DFT results

Calculations on Fe11Si in Cmmm, no. 65 (FM spin arrangement) with r2SCAN meta-GGA yield a calculated band gap E_g of 0.00 eV.